Simulation summary

- gas-phase reaction Nb(iPr)Cl4 → NbCl4 + iPr: a collision-limit estimate on ωB97M(2)//PBE0-D3(BJ) (remark: not checked against measurements) upper limit of log10 k∞ (k∞ in s⁻¹) at 200 °C 3.1, upper limit of log10 k∞ (k∞ in s⁻¹) at 300 °C 6.0, upper limit of log10 k∞ (k∞ in s⁻¹) at 400 °C 7.9
- one Ru atom on free-standing graphene with a divacancy whose 4 rim atoms are replaced by N: HSE06+rVV10 on r2SCAN+rVV10 geometries (remark: the same calculation in r2SCAN+rVV10 missed its lab check) binding energy at the global-minimum site with respect to the free atom, positive if bound 6.92 eV, relative energy of the permeation transition state (reference: isolated atom) -6.96 eV, energy relative to an adatom on the pristine sheet at its deepest site -5.56 eV, relative energy of the pass-through transition state (zero: adatom on pristine sheet) -5.60 eV
- the gas-phase dissociative electron attachment e⁻ + MnCp → Mn + Cp⁻: CCSD(T)//ωB97X-D3(BJ) (remark: not checked against measurements) 0 K thermochemical threshold energy 0.72 eV
- gas-phase ion-pair formation e⁻ + MoCpH(CO)3 → MoH(CO)3⁺ + Cp⁻ + e⁻: r2SCAN-D4//ωB97X-D3(BJ) (remark: not checked against measurements) 0 K thermochemical threshold energy 10.45 eV
- the gas-phase dissociative electron attachment e⁻ + TiMe3 → TiMe2⁻ + CH3: CCSD(T)//ωB97X-D3(BJ) (remark: not checked against measurements) 0 K thermochemical threshold energy 2.23 eV
- gaseous Ru(EtCp), name: (ethylcyclopentadienyl)ruthenium: ωB97M-V//ωB97X-D3(BJ) ΔE_relax (cation, neutral geometry → cation geometry) -0.11 eV
- non-crystalline Si3N4 with 4.3 surface NH2 and 4.3 surface NH per square nanometer, reaction [C6H5S]* + Mo(CO)6 → [C6H5S]Mo(CO)5* + CO at a full inhibitor layer of benzenethiol (bound by PhSH + NH2* → C6H5S* + NH3; 3.4 per nm²), less one molecule per cell,, surface cell area 1.16 nm²: rev-vdW-DF2//r2SCAN+rVV10 (remark: not checked against measurements; its edge-sharing tetrahedra may be unusually reactive; one patch of a glass that a learned potential made; the slab has a lower form) ΔE_rxn (separated reactants → adsorbed products) 1.49 eV, energy of the separated products relative to the separated reactants 1.50 eV
- *MoF6 + *SiCl3 → *MoF5 + *SiCl3F on Si-terminated tetragonal-phase MoSi2(112): rev-vdW-DF2 (remark: this method missed its lab check; the path may rise further; only an estimate, as no saddle converged; further bonds break past the saddle) activation energy relative to the separately adsorbed reactants 0.53 eV
- single Al impurity atom in low-density glassy SiO2, charge state q = 0, lowest-energy site per supercell, averaged over supercells: r²SCAN (remark: not checked against measurements; the glass is a bond-switching model) solution energy relative to bulk Al 1.86 eV, solution energy (atomic Al reference) -1.73 eV
- H-atom loss on electron ionization of gaseous CH2FCl (products: CHFCl⁺ + H + 2 e⁻): PBE0-D3(BJ)//ωB97X-D3(BJ) 0 K thermochemical threshold energy 12.51 eV
- reaction SiI* + H* → HI* + Si* on Ru/Si-terminated CsCl-type RuSi(110): RPBE//rev-vdW-DF2 activation energy relative to the separately adsorbed reactants 1.65 eV
- orthorhombic intermetallic LiRh3 in Imm2, #44, r2SCAN-relaxed structure, a < c < b: r²SCAN Fermi velocity averaged over the Fermi surface 5.77 ×10⁵ m/s